DFT results

| Crystal | Space group | Functional | Result |
|---|---|---|---|
| tetragonal Pt8Sc | I4/mmm, tetragonal | DFT (r2SCAN) | modulus of elasticity in shear 88.1 GPa; E 236 GPa; Poisson's ratio 0.34; calculated density 19.1 g/cc; modulus of hydrostatic compression 246 GPa; universal anisotropy index A^U 0.37 |
| YAu2Cd | Fm-3m | DFT (r2SCAN) | reflectance at a wavelength of 450 nm 42 %; reflectance at a wavelength of 550 nm 70 %; reflectance at a wavelength of 633 nm 80 %; reflectance at a wavelength of 650 nm 81 % |
| tetragonal La4Ge2Sb | I-42d, tetragonal | DFT (r2SCAN) | unsigned quadrupole coupling constant (QCC) of Ge 21.8 MHz; highest zero-field quadrupole resonance frequency of the Ge nuclei 3.43 MHz; zz component of the Sb electric-field-gradient tensor in its principal axis system 7.00 ×10²¹ V/m²; η of the EFG at Sb 0.00; unsigned quadrupole coupling constant (QCC) of Sb 91.9 MHz; highest zero-field quadrupole resonance frequency of the Sb nuclei 27.6 MHz |
| tetragonal Sr4SbTe2Br | I4/mmm, tetragonal | r2SCAN+rVV10 | energy above the hull (EAH) 10 meV atom⁻¹; atomisation energy per atom 4.02 eV/atom; calculated density 4.61 g/cc; energy of formation including the spin-orbit interaction -1.878 eV/atom |